DFT results

When a C atom (in C3H7ClSi; bonded to 2 H and 2 C) of the adsorbed product of the step O-Si(nPr)Cl2* + H → O-Si(nPr)Cl* + HCl (earlier: Si(nPr)Cl3 binds at O-H and loses Cl as HCl) on (101) surface of α-cristobalite SiO2 with a single-silanol density of 4.9 nm⁻² (adsorption density 0.61 nm⁻²) is calculated with HSE06 ΔSCF on r2SCAN+rVV10 geometries (remark: not checked against measurements; the product may have lower forms), the core-level C 1s binding-energy shift (relative to C bonded to 2 H and 2 C in gaseous Si(nPr)Cl3) is -0.65 eV.

When the AsClBr + Cl⁺ dissociation channel of isolated AsCl2Br⁺ is calculated with ωB97M-V//ωB97X-D3(BJ) (remark: not checked against measurements), the dissociation energy at 0 K is 5.97 eV.

When an O atom (in COS; bonded to C) of reacted COS (inserted into a surface Si-Si bond) on Si(100)-(2×1), with one H on each dimer atom (coverage 0.85 per nm²) is calculated with r2SCAN ΔSCF on r2SCAN+rVV10 geometries (remark: not checked against measurements; other products may be lower), the initial-state part of the O 1s shift (relative to O bonded to C in gaseous COS) is -1.89 eV.

When the band of the skeletal bend at C bonded to two C and N (mixed with the bend of CH bonded to two C; the highest in wavenumber of 4 such; one mode per cell) at the reacting site after the step OH* + aniline → NHPh* + H2O on hydroxylated (-111) face of monoclinic-phase HfO2 with singly coordinated OH at 2.3 nm⁻² and bridging OH at 2.3 nm⁻² (1.3 nm² supercell) is calculated with r2SCAN+rVV10 (remark: such values missed their lab check in r2SCAN+rVV10; the product may have lower forms), the harmonic wavenumber is 775 cm-1.

When P occupying Ru sites at the coincidence-lattice interface of RuAl(110) against Ti-terminated TiN(111) (most compressed Ru site substituted (one solute per 1.64 nm²), 13:21 commensurate cells, misorientation 11.3°, TiN strains 1.7% and -1.2%) is calculated with r2SCAN (remark: not checked against measurements; an idealized interface, with no sites tried inside the TiN; a lower, rearranged form isn't counted), the segregation energy from a substitutional site in bulk RuAl (negative if bound) is -0.31 eV.

When the gas-phase dissociation FeOCl⁻ → FeO⁻ + Cl is calculated with ωB97M-V//ωB97X-D3(BJ) (remark: not checked against measurements; spin-contaminated), the dissociation energy at 0 K is 5.12 eV.

We ran transition-state theory on RPBE//r2SCAN+rVV10 on the etch step *ReBr2 + *Br → ReBr3(g) (the Re is an adatom, and takes Br from the terrace) on Re(0001) with a terrace Br density of 1.0 per nm² (surface unit cell of 1.05 nm²) (remark: not checked against measurements; the products lie above the transition state) and found that its log10 of the rate constant of crossing the barrier in s⁻¹ (from an intermediate, 25 °C) is -9.8, its log10 of the rate constant of crossing the barrier in s⁻¹ (from an intermediate, 250 °C) is -0.2 and its log10 of the rate constant of crossing the barrier in s⁻¹ (from an intermediate, 600 °C) is 4.9.

We ran scalar-relativistic Hartree-Fock on the isolated neutral Kr–Sr diatomic system (energies in the center-of-mass system, collision at zero impact parameter, lowest state found) (remark: not checked against measurements) and found that its distance of closest approach (at 1 eV) is 2.781 Å, its distance of closest approach (at 3 eV) is 2.343 Å, its distance of closest approach (at 10 eV) is 1.941 Å, its distance of closest approach (at 30 eV) is 1.585 Å, its distance of closest approach (at 100 eV) is 1.202 Å and its distance of closest approach (at 300 eV) is 0.895 Å.

We ran rev-vdW-DF2 on CH2NH2* dissociation to CHNH2* + H* at the (321) surface of molybdenum (remark: not checked against measurements) and found that its reaction energy (each species adsorbed separately) is -0.14 eV.

We ran r2SCAN on a Ga atom (with a share of the trapped electrons; neighbours O at 1.84, 1.90 and 1.90 Å; nearest metal Ga at 2.34 Å; 2.94 Å from the defect) at interstitial H (charge -1; as a hydroxyl; nearest metals Ga at 2.4 Å, Zn at 2.5 Å, Zn at 2.6 Å, Zn at 2.7 Å and Ga at 2.9 Å) in amorphous In-Ga-Zn-O (In:Ga:Zn = 1:3:6) (remark: such values missed their lab check; a learned potential made the glass; metals trap two of the electrons, and in HSE06 such forms are almost never as stable as charge +1; includes a lasting rearrangement of the glass) and found that its quadrupole coupling C_Q of ⁷¹Ga is -24.3 MHz and its field-gradient asymmetry η is 0.38.

When tellurium-doped ZrO2 in the polar Pca2_1 phase, Te on 6.25% of cation sites (fully relaxed, single Zr30Te2O64 SQS) is calculated with r2SCAN (remark: not checked against measurements), the lattice constant a is 5.311 Å, the lattice constant b is 5.089 Å and the lattice constant c is 5.108 Å.

We ran ωB97M-V without VV10//ωB97X-D3(BJ) on gaseous SiMe3 (name: trimethylsilyl radical) (remark: not checked against measurements) and found that its mean static electronic polarizability is 10.8 Å³.

We ran HSE06 on r2SCAN geometries on an In atom (neighbours O at 2.04, 2.09, 2.29 and 2.44 Å; H at 1.72 Å; nearest metal Zn at 3.12 Å; 1.72 Å from the defect) at an O vacancy holding two H (charge 0; as two H on metals; the missing O was bonded to 2 In and 1 Zn; nearest metals In at 2.0 Å, Zn at 2.1 Å, In at 2.1 Å, Zn at 3.6 Å and Zn at 3.6 Å) in reduced-density amorphous InGaZnO4 (ρ = 5.53 g cm⁻³) (remark: such values missed their lab check, which had only other elements; a learned potential made the glass) and found that its quadrupole coupling C_Q of ¹¹⁵In is -513 MHz and its field-gradient asymmetry η is 0.55.

When W randomly substituted for Si in tetragonal W5Si3 (space group I4/mcm) (mean over directions with stationary atoms, defect-to-lattice-site ratio 6.2:100, or 17% of the silicon positions) is calculated with LDA + Kubo-Greenwood on PBEsol geometries (remark: not checked against measurements; spin-orbit coupling, which is left out, would probably raise it), the residual resistivity is 119 μΩ cm and the residual resistivity per defect concentration is 19 μΩ cm per % of sites.

We ran B2GP-PLYP-D3(BJ)//ωB97X-D3(BJ) on the gas-phase ion-pair formation e⁻ + GeF4(NHMe2) → GeF3(NHMe2)⁺ + F⁻ + e⁻ (remark: not checked against measurements) and found that its thermochemical threshold energy at 0 K is 8.38 eV.

When the reaction CCHCC* → CHC* + C2* on Al/Ir-terminated IrAl(110) is calculated with rev-vdW-DF2, the C-C distance in the transition state (breaking bond) is 2.02 Å, the magnitude of the transition state's imaginary frequency (rigid slab) is 390 cm-1, the net Bader charge on the adsorbate in the transition state is -1.95 e and the zero-point correction to the forward barrier is -0.06 eV.

When a V_O defect in the TaN(001)–a-Al2O3–TaN(001) sandwich (2.1 Å from the outermost electrode layer at interface 2, site with 3 Al + 1 Ta nearest neighbours, areal density 8.0×10¹³ cm⁻²) is calculated with HSE06 (remark: one site in one model; the defect moves or rebonds away from this site; not checked against measurements), the formation energy at the electrode's Fermi level (against O2 molecules) is 4.26 eV and the energy to move this site's O to the nearer interface (negative if favourable) is -1.05 eV.

We ran HSE06 ΔSCF on r2SCAN+rVV10 geometries on a surface O atom (bonded to 2 H and Al; donating an H bond to Cl, donating an H bond to O; level with the adsorbate-free surface's top heavy atom) beside intact adsorbed HfCl4 on AlN(0001), with OH on three in four of the top Al atoms and H2O on the rest (coverage 1.00 per nm²) (remark: its lab check passed, but had no case like this; the slab has an unscreened polarization field; the surface is metastable, as it has a lower form; the slab's own field lowers the top's lines by roughly 0.55 eV against the substrate's; at best metastable, as a reacted form is lower; a bond of the surface opens) and found that its core-level O 1s binding energy (from the vacuum level of the adsorbate-free surface, calibrated to one measured line) is 537.74 eV.

We ran HSE06 on interstitial magnesium in hawleyite (CdS) (remark: a further charge may be stable; a lower state may be missing; this method missed its lab check) and found that its highest stable charge is 2 e and its lowest stable charge is 0.00 e.

We ran HSE06 on the complex formed by substitutional magnesium on the silicon site and interstitial hydrogen in β-Si3N4 (space group P63/m) (charge 0, spin 1/2, about Cs symmetry, nucleus: N with 2 Si at 1.73 to 1.74 Å and 1 Mg at 1.94 Å, with the most spin) and found that its principal ¹⁴N hyperfine value (smallest in size) is -12.1 MHz, its principal ¹⁴N hyperfine value (middle in size) is -12.3 MHz, its principal ¹⁴N hyperfine value (largest in size) is 93.3 MHz and its core-polarization part of the isotropic ¹⁴N hyperfine coupling is -34.6 MHz.

We ran rev-vdW-DF2 on SO2 on clean Cu(111) (molecular adsorbate, areal density 1.14 nm⁻²) and found that its shortest bond from adsorbate S to surface Cu is 2.32 Å.

We ran PBEsol on zinc blende Al0.83Sc0.17N doped with 2.08% Gd on the cation sites (fully relaxed, single Al39Sc8GdN48 SQS) (remark: not checked against measurements) and found that its lattice constant a is 4.474 Å.

When the gas-phase dissociative ionization e⁻ + AsH2(NEtMe) → AsH(NEtMe) + H⁺ + 2 e⁻ is calculated with r2SCAN-D4//ωB97X-D3(BJ) (remark: not checked against measurements), the thermochemical threshold energy at 0 K is 16.32 eV.

We ran rev-vdW-DF2 on cleavage of chlorine from surface-bound SiClCH3, with SiCH3 and Cl both staying adsorbed, on CoSi2(111) terminated by silicon and found that its Si-Cl distance in the transition state (breaking bond) is 3.47 Å, its magnitude of the transition state's imaginary frequency (rigid slab) is 34 cm-1, its net Bader charge on the adsorbate in the transition state is -0.37 e and its zero-point correction to the forward barrier is -0.02 eV.